mBEEF predicts that a (110)-oriented film of HfPt₂Au (about 12 Å thick, with Pd for the outermost Au) has a DOS within ~0.2 eV of EF of 0.321 states/eV per atom.
PBEsol predicts that CoAg (space group P3m1) has a DOS within ~0.2 eV of EF of 0.579 states/eV per atom, an average vF of 4.734 10⁵ m/s, a spin polarisation in the vicinity of the Fermi level of -47.56 % and a largest atomic spin magnetic moment of 1.776 μ_B.
HISS predicts that a Fe₄Co₃PtNi₂(010) slab (space group Amm2) (5.4 Å film) (remark: doubtful) has a DOS within ~0.2 eV of EF of 0.138 states/eV per atom and a spin polarisation in the vicinity of the Fermi level of 26.02 %.
HSE06 predicts that a (100) film of TiVAl2 (about 8 Å thick ({110} on the underlying tetragonal axes), with Ga for the outermost Al) has a DOS within ~0.2 eV of EF of 0.551 states/eV per atom.